First-principles data

formula, space group, system, method, remark, result
3C-silicon carbide, -, "Ag_Si center, global-minimum configuration found for each charge state", r²SCAN, the spin is unsure; not checked against measurements, "algebraically smallest eigenvalue of P_ij, the elastic dipole tensor, in the -1 charge state with E_F at the valence-band edge (positive if the crystal expands) 10.1 eV; intermediate principal value of the elastic dipole tensor (positive = expansive) for charge state -1, Fermi level at the VBM 10.7 eV; maximum eigenvalue of the elastic dipole tensor P_ij for q = -1 and E_F = E_VBM (positive = expansive) 17.9 eV"
glassy Ga2O3, -, "O atom (bonded to 3 Ga; 2.38 Å from the defect) at an O vacancy with one H 2.1 Å away (charge -1; as H on metal; the missing O was bonded to 3 Ga; the metals nearest to the vacant site are Ga at 1.4 Å, Ga at 1.6 Å, Ga at 2.2 Å, Ga at 3.2 Å and Ga at 3.6 Å)", HSE06 on r²SCAN geometries, such values missed their lab check; a learned potential made the glass; metals trap two of the electrons, ¹⁷O quadrupolar coupling constant C_Q 4.88 MHz
amorphous indium-zinc oxide (2:1 In:Zn), -, "O atom (bonded to 2 In and 2 Zn at 1.97 to 2.17 Å), defect-free quenched configuration #5", LAK on r²SCAN geometries, such values missed their lab check; a learned potential made the glass, ¹⁷O quadrupolar coupling constant C_Q -0.93 MHz
ordered Ga0.75Al0.25P, #215, "H_i center, ordered phase of the alloy", DD-RSH-CAM, a lower state may be missing; this method missed its lab check, (-1/+1) transition level above the valence band 1.33 eV; (-1/+1) transition level below the conduction band 1.04 eV
hafnon (hafnium silicate), -, "Co_Hf center, net spin moment: 6 μB for charge +1, 5 μB for charge 0", HISS, "the same atoms are lower as another defect; the spin is unsure; from an extrapolated curve; such barriers missed their lab check, and real ones can be far lower", classical hole capture barrier at charge 0 from the configuration coordinate diagram 0.05 eV; Marcus barrier for hole capture in charge state 0 0.05 eV
"GeH2(OH)-GeH3/H2O etch reaction (germanium cluster model, Ge-Ge bond breaking, NH3-assisted, aqueous)", -, "extra explicit waters: 3, etchant: 1 M, mechanism: associative", PBE0-D3(BJ)/SMD//B3LYP-D4, "this method missed its lab check; in ωB97M-V/SMD it lies below a neighboring minimum, so is no barrier from that side", G(TS1) − G(separated reactants) for Ge–O bond formation with H transfer at 25 °C 44.7 kJ/mol
"HCN(ads) on θ-CuAl2(001) (Al-term., 8.2 N/nm² preadsorbed)", -, A = 1.46 nm², rev-vdW-DF2, "this method missed its lab check on clean surfaces; the surface itself rearranges; the layer rearranges into a higher form than its reference, and a lower one may exist; the layer has a lower arrangement that the search missed; the search may have missed a lower arrangement of the layer; may include a further rebuilding of the surface", adsorption energy ΔE_ads (exothermic negative) -2.33 eV; adsorption energy relative to that on the clean surface (positive = destabilized) -0.62 eV
hydroxylated m-HfO2(001) at a bridging OH coverage of 7.6 nm⁻², -, "F atom (bonded to Si; F-Si 1.64 Å) of intact adsorbed SiF4, surface coverage 0.95 nm⁻²", r²SCAN ΔSCF on r²SCAN+rVV10 geometries, not checked against measurements, chemical shift ΔE_b of the fluorine 1s binding energy relative to fluorine bonded to silicon in SiF4 vapour -3.89 eV; initial-state term of ΔE_B(F 1s) relative to F attached to Si in SiF4 gas -2.23 eV; final-state relaxation contribution to the F 1s chemical shift from fluorine bonded to silicon in the free SiF4 molecule -1.66 eV